Calculated properties

When MgAuP (No. 156) is calculated with PBEsol, the lowest zone-center optical phonon frequency (negative if imaginary) is 48.14 cm-1.

When VPt7 (I4/mmm) is calculated with PET-OMat-S (machine-learned potential), the lowest zone-center optical phonon frequency (negative if imaginary) is 78.43 cm-1.

When Pt2Ni5 (No. 12) is calculated with MEAM (force field), the lowest zone-center optical phonon frequency (negative if imaginary) is 111.0 cm-1.

We ran PBEsol on CaYAgAl (No. 216) and found that its lowest zone-center optical phonon frequency (negative if imaginary) is 79.86 cm-1.

When La2Rh3Zn (No. 194) is calculated with PET-OMat-S (machine-learned potential), the lowest zone-center optical phonon frequency (negative if imaginary) is 21.44 cm-1.

We ran EAM (force field) on Ta5Mo (No. 123) and found that its lowest zone-center optical phonon frequency (negative if imaginary) is 70.40 cm-1.

When Ta2Rh3 (No. 43) is calculated with PET-OMat-S (machine-learned potential), the lowest zone-center optical phonon frequency (negative if imaginary) is 73.75 cm-1.

We ran PBEsol on SrCrMn2F8 (No. 65) (remark: not the ground state) and found that its lowest zone-center optical phonon frequency (negative if imaginary) is 37.90 cm-1.

When BaPbHgO2Br2 (No. 8) is calculated with PBEsol, the lowest zone-center optical phonon frequency (negative if imaginary) is 49.03 cm-1.

We ran PBEsol on La2PtGa (No. 11) and found that its lowest zone-center optical phonon frequency (negative if imaginary) is 44.30 cm-1.

We ran EAM (force field) on Pt3Au2 (R-3m) and found that its lowest zone-center optical phonon frequency (negative if imaginary) is 38.53 cm-1.

When BeHgS2 (No. 122) is calculated with PBEsol, the lowest zone-center optical phonon frequency (negative if imaginary) is 45.05 cm-1.

We ran PBEsol on Hf4CuGa (P4/mcc) and found that its lowest zone-center optical phonon frequency (negative if imaginary) is 71.05 cm-1.

We ran SevenNet-l3i5 (machine-learned potential) on SrMgPdAg (R3m) and found that its lowest zone-center optical phonon frequency (negative if imaginary) is 70.37 cm-1.

When CdMn2Br6 (No. 162) is calculated with rVV10, the lowest zone-center optical phonon frequency (negative if imaginary) is 41.07 cm-1.

When TiNbGe (No. 139) is calculated with PET-OMAD-S (machine-learned potential), the lowest zone-center optical phonon frequency (negative if imaginary) is 107.7 cm-1.

We ran PBEsol on Y2GaTe (No. 166) and found that its lowest zone-center optical phonon frequency (negative if imaginary) is 122.2 cm-1.

When TiCo3Al2 (No. 123) is calculated with PBEsol, the lowest zone-center optical phonon frequency (negative if imaginary) is 149.9 cm-1.

When La3GeN (No. 127) is calculated with PBEsol, the lowest zone-center optical phonon frequency (negative if imaginary) is 39.26 cm-1.

When BaAgBiTe3 (No. 11) is calculated with PET-OMat-S+D3(BJ) (machine-learned potential), the lowest zone-center optical phonon frequency (negative if imaginary) is 23.59 cm-1.

When ZrFeRhGa (No. 216) is calculated with MACE-MPA-0 (machine-learned potential), the lowest zone-center optical phonon frequency (negative if imaginary) is 156.4 cm-1.

When PtSnNb2S8 (No. 6) is calculated with rVV10, the lowest zone-center optical phonon frequency (negative if imaginary) is 59.26 cm-1.

When Co4Ni (No. 71) is calculated with PBEsol, the lowest zone-center optical phonon frequency (negative if imaginary) is 122.6 cm-1.

We ran SevenNet-0 (machine-learned potential) on Mn5Rh (No. 189) and found that its lowest zone-center optical phonon frequency (negative if imaginary) is 128.0 cm-1.